Simulation summary

crystal	symmetry	system	functional	density of electronic states g(E) within roughly 0.2 eV on either side of the Fermi level [states/eV per atom]
YRuSn2 (001)	Cmcm, #63	14.7 Å thick film	GGA-PBEsol	0.567
Ti4Ru5Ge (101)	P4/mmm, #123	9.0 Å thick film	HSE	0.231